First-principles data

Crystal	System	Theory	Remark	Result
ZrHCpCl2 adsorbed on Al-terminated D023-ZrAl3(110)	-	r²SCAN+rVV10//rev-vdW-DF2	the same calculation in rev-vdW-DF2 missed its lab check	formation energy (against Zr(s), CH4(g), HCl(g) and H2(g)) -0.11 eV
2-atom niobium cluster adsorbed on θ-TaN(0001) whose next N sites are all filled by NH	most stable flat-lying geometry	DFT (PBEsol)	an idealized termination	shortest Nb-Nb distance within the cluster 2.60 Å; shortest distance to a surface N atom 1.98 Å; net Bader charge on the cluster 1.94 e; net Hirshfeld spin moment on the cluster 0.0 μB; adhesion energy against the free cluster frozen in this shape (positive if bound) 8.24 eV
a-Zn2SiO4	reaction Zn-O + HCl → Zn-Cl + H-O of one molecule with one Zn-O bond, at one 1.95 Å bond picked as typical, with the attacked Zn bonded to 4 O, and the leaving O to 1 Si and 2 Zn at angles of 109° and 135° to the bond, before the molecule comes	r²SCAN+rVV10	a learned potential made the glass	Bader charge of the attacked Zn 1.37 e; Bader charge of the leaving O -1.47 e
amorphous ternary oxide containing indium and gallium in a mole ratio of 1 to 5	O atom (bonded to 3 Ga; 3.71 Å from the defect) at interstitial H (charge +1; as a hydroxyl; nearest metals Ga at 2.3 Å, Ga at 2.6 Å, Ga at 2.8 Å, Ga at 2.8 Å and Ga at 2.8 Å)	HSE06 on r²SCAN geometries	such values missed their lab check; a learned potential made the glass	quadrupole coupling C_Q of ¹⁷O 5.03 MHz
clean anatase TiO2(101) surface	C atom (bonded to 3 H and Al; C-Al 1.95 Å) of intact adsorbed AlMe2Cl, coverage = 0.86/nm2	PBEsol ΔSCF on r²SCAN+rVV10 geometries	its lab check passed, but had no case like this	core-level C 1s binding energy (from the vacuum level of the adsorbate-free surface, calibrated to one measured line) 288.36 eV
S adatom on bare AlN(10-10)	-	r²SCAN+rVV10	not checked against measurements	adsorption energy from the free atom (negative if bound) -3.579 eV
a-InGaZnO4	reaction In-O + H2S → In-SH + H-O of one molecule with one In-O bond, one representative bond of length 2.12 Å between the attacked In (bound to 5 O) and the departing O (bound to 4 In, at 90°, 99° and 117° to the bond)	transition-state theory on r²SCAN+rVV10	not checked against measurements; a learned potential made the glass; other bonds change too; the search is unsure in glasses with a metal; includes the molecule's move from another atom, where it may react more easily; the attacked bond doesn't fully break; no tunnelling or back reaction	log10 of the rate constant in s⁻¹ (once the molecule is beside the bond, 400 °C) 9.7; log10 of the rate constant in s⁻¹ (once the molecule is beside the bond, 900 °C) 11.3
pristine (110) surface of rutile SnO2	ordered monolayer of the phosphonic acid C11H25O3P (R-PO(OH)2 → RPO3H* + H*, R = undecyl, H* on a surface anion), packing density 4.66 molecules/nm², 2 per supercell	optB88-vdW on rev-vdW-DF2 geometries	this kind of calculation missed its lab check; sensitive to the slab's thickness; such changes were mostly too negative; not every molecule is bonded to the surface; a proton has passed between the heads, so the equation gives their average form	change in work function on coating (the step in the vacuum level, with no band bending) -1.46 eV